DFT results

compound & symmetry & system & functional & remark & result \\
\hline
Al2Au & Fm-3m & Zn-for-Al substitution (ZnAl), chemical-potential range limited by precipitation of the pure elements or by vacancies forming spontaneously, without other compounds as competing phases & optB86b-vdW on r²SCAN geometries & not checked against measurements & dissolution energy of Zn from bulk Zn (Au-rich) -0.23 eV; dissolution energy of Zn from bulk Zn (Al-rich) 0.43 eV \\
AlRh & Pm-3m & W-for-Al substitution (WAl) & RPBE on r²SCAN geometries & not checked against measurements & solution energy of W relative to bulk W and bulk Al 3.58 eV \\
Al3Ni2 & P-3m1 & interstitial N atom (N_i), lowest-energy site, N coordinated by 4 Al, host Ni atoms relaxed off their lattice sites, N supplied by NH3 releasing H2 & r2SCAN & not checked against measurements; the lowest interstitial has a host atom off its site, which may take a high barrier to reach; in the undisturbed crystal it would dissolve less, bind to vacancies more strongly and perhaps move faster & solution energy E_sol excluding zero-point energy 1.65 eV; dissolution energy including zero-point vibrational energy 1.22 eV \\
ZrSi2 & Cmcm & S trapped at a vacancy of Zr, S with 2 Si and 5 Zr neighbours, host Si off its lattice sites, vacancy formation included, S from H2S releasing H2, μ_Zr from elemental Zr & RPBE on rescaled r²SCAN geometries & not checked against measurements & solution energy E_sol excluding zero-point energy 4.67 eV; dissolution energy with r2SCAN zero-point correction 4.58 eV \\
Ir atom inserted into amorphous Zr2Al2O7 & - & charge state +1, EF at midgap, averaged over the lowest-energy site of each cell & PBEsol on r²SCAN geometries & not checked against measurements; a learned potential made the glass & E_sol (ref. bulk Ir) 2.77 eV; solution energy relative to an isolated Ir atom -5.60 eV \\
Ta2N & P-31m & interstitial C atom (C_i), most stable site, C taken from diamond & RPBE on rescaled r²SCAN geometries & not checked against measurements; the lowest interstitial has a host atom off its site, which may take a high barrier to reach; in the undisturbed crystal it would dissolve less, bind to vacancies more strongly and perhaps move faster & solution energy E_sol excluding zero-point energy -0.24 eV \\
La atom inserted into amorphous W2C & - & largest-void insertion with ionic relaxation, mean of the per-site values & r2SCAN & not checked against measurements; a learned potential made the glass & E_sol (ref. bulk La) 2.35 eV \\
Ti3SiC2 & P6_3/mmc & interstitial Nb atom (Nb_i) & optB86b-vdW on r²SCAN geometries & not checked against measurements; a lower, disordered structure isn't counted; it pushes an atom of Ti off its site & dissolution energy of Nb, referenced to bulk Nb 2.64 eV \\
Ir atom inserted into amorphous AlN & - & charge state +1, EF at midgap, averaged over the lowest-energy site of each cell & r²SCAN+rVV10 on r²SCAN geometries & not checked against measurements; a learned potential made the glass; the glass settled further in some cells & E_sol (ref. bulk Ir) 2.85 eV; solution energy relative to an isolated Ir atom -4.72 eV \\
Ag atom inserted into amorphous AlN & - & total cell charge 0, mean over cells of the lowest-energy site & HSE06 on r²SCAN geometries & not checked against measurements; a learned potential made the glass; the glass settled further in some cells; charge or spin leaves the guest in some cells & solution energy relative to an isolated Ag atom 0.12 eV \\
AlTa2C & P6_3/mmc & Sb-for-Al substitution (SbAl) & PBEsol on r²SCAN geometries & not checked against measurements & solution energy of Sb relative to bulk Sb and bulk Al 0.73 eV \\
Nb4N3 & I4/mmm & Ta on Nb's site, the lowest of the inequivalent sites & optB86b-vdW on r²SCAN geometries & not checked against measurements & solution energy of Ta relative to bulk Ta and bulk Nb 0.08 eV \\